Computed values

Pb3Zr5Se in P6_3/mcm by r²SCAN => free-carrier plasma energy without interband screening 2.28 eV, lowest principal unscreened plasma frequency 1.94 eV, lowest plasmon energy ħω_pl 16.26 eV, solar absorptance α_s (opaque) 49 %, luminous transmittance T_lum for a 10 nm thin film 28 %, hyperbolic bandwidth 0.00 eV
Ga3Ca4 in R-3m by r²SCAN => free-carrier plasma energy without interband screening 2.81 eV, lowest principal unscreened plasma frequency 2.51 eV, lowest plasmon energy ħω_pl 10.94 eV, plasmonic quality factor −ε_1/ε_2 at 633 nm 0.52, solar absorptance α_s (opaque) 38 %, luminous transmittance T_lum for a 10 nm thin film 33 %
SrPdAuGa2 in P4/nmm by r²SCAN => free-carrier plasma energy without interband screening 5.22 eV, lowest principal unscreened plasma frequency 4.39 eV, lowest plasmon energy ħω_pl 11.69 eV, plasmonic quality factor −ε_1/ε_2 at 633 nm 0.98, solar absorptance α_s (opaque) 27 %, luminous transmittance T_lum for a 10 nm thin film 32 %
Al4Au3RuLa2 in P-4m2 by r²SCAN => free-carrier plasma energy without interband screening 3.51 eV, lowest principal unscreened plasma frequency 2.40 eV, lowest plasmon energy ħω_pl 13.22 eV, plasmonic quality factor −ε_1/ε_2 at 633 nm 0.02, solar absorptance α_s (opaque) 41 %, luminous transmittance T_lum for a 10 nm thin film 26 %
NbW3Te6Se2 in Pmm2 by r2SCAN+rVV10 => free-carrier plasma energy without interband screening 1.44 eV, lowest principal unscreened plasma frequency 0.46 eV, lowest plasmon energy ħω_pl 19.87 eV, solar absorptance α_s (opaque) 63 %, luminous transmittance T_lum for a 10 nm thin film 30 %, hyperbolic bandwidth 0.01 eV
SrCa2Pd6PtB2 in R-3m by r²SCAN => free-carrier plasma energy without interband screening 2.84 eV, lowest principal unscreened plasma frequency 2.39 eV, lowest plasmon energy ħω_pl 10.00 eV, plasmonic quality factor −ε_1/ε_2 at 633 nm 0.23, solar absorptance α_s (opaque) 41 %, luminous transmittance T_lum for a 10 nm thin film 27 %
ZnTi3C in Cmcm by r²SCAN => free-carrier plasma energy without interband screening 3.06 eV, lowest principal unscreened plasma frequency 1.87 eV, lowest plasmon energy ħω_pl 17.20 eV, solar absorptance α_s (opaque) 48 %, luminous transmittance T_lum for a 10 nm thin film 31 %, hyperbolic bandwidth 0.00 eV
Mg17Sr2 in R-3m by r²SCAN => free-carrier plasma energy without interband screening 3.99 eV, lowest principal unscreened plasma frequency 3.90 eV, lowest plasmon energy ħω_pl 10.25 eV, plasmonic quality factor −ε_1/ε_2 at 633 nm 1.5, solar absorptance α_s (opaque) 19 %, luminous transmittance T_lum for a 10 nm thin film 24 %
AlAuY2 in Amm2 by r²SCAN => free-carrier plasma energy without interband screening 3.29 eV, lowest principal unscreened plasma frequency 2.28 eV, lowest plasmon energy ħω_pl 12.72 eV, plasmonic quality factor −ε_1/ε_2 at 633 nm 0.41, solar absorptance α_s (opaque) 42 %, luminous transmittance T_lum for a 10 nm thin film 37 %
Y2NiAl7 in I41md by r²SCAN => free-carrier plasma energy without interband screening 3.24 eV, lowest principal unscreened plasma frequency 2.69 eV, lowest plasmon energy ħω_pl 14.64 eV, plasmonic quality factor −ε_1/ε_2 at 633 nm 0.11, solar absorptance α_s (opaque) 39 %, luminous transmittance T_lum for a 10 nm thin film 17 %
AlIr4Sr2Ge3 in P-4m2 by r²SCAN => free-carrier plasma energy without interband screening 3.89 eV, lowest principal unscreened plasma frequency 2.86 eV, lowest plasmon energy ħω_pl 14.72 eV, plasmonic quality factor −ε_1/ε_2 at 633 nm 0.13, solar absorptance α_s (opaque) 43 %, luminous transmittance T_lum for a 10 nm thin film 30 %
Al2FeMn in Cmmm by r²SCAN => free-carrier plasma energy without interband screening 3.12 eV, lowest principal unscreened plasma frequency 2.86 eV, lowest plasmon energy ħω_pl 17.55 eV, solar absorptance α_s (opaque) 45 %, luminous transmittance T_lum for a 10 nm thin film 21 %, hyperbolic bandwidth 0.00 eV
Y2CrGaC in P4/mmm by r²SCAN => free-carrier plasma energy without interband screening 2.64 eV, lowest principal unscreened plasma frequency 2.20 eV, lowest plasmon energy ħω_pl 14.39 eV, solar absorptance α_s (opaque) 51 %, luminous transmittance T_lum for a 10 nm thin film 25 %, hyperbolic bandwidth 0.00 eV
Y2Pd5Cu2Zn in P4/mbm by r²SCAN => free-carrier plasma energy without interband screening 3.36 eV, lowest principal unscreened plasma frequency 2.71 eV, lowest plasmon energy ħω_pl 10.16 eV, plasmonic quality factor −ε_1/ε_2 at 633 nm 0.25, solar absorptance α_s (opaque) 39 %, luminous transmittance T_lum for a 10 nm thin film 24 %
YNi4Pt in F-43m by r²SCAN => free-carrier plasma energy without interband screening 3.26 eV, plasmonic quality factor −ε_1/ε_2 at 633 nm 0.32, solar absorptance α_s (opaque) 36 %, luminous transmittance T_lum for a 10 nm thin film 21 %, avg. Im ε_inter for λ from 800 to 2500 nm 54
NiSrGe2 in Cmcm by r²SCAN => free-carrier plasma energy without interband screening 4.55 eV, lowest principal unscreened plasma frequency 3.32 eV, lowest plasmon energy ħω_pl 14.05 eV, plasmonic quality factor −ε_1/ε_2 at 633 nm 0.15, solar absorptance α_s (opaque) 46 %, luminous transmittance T_lum for a 10 nm thin film 42 %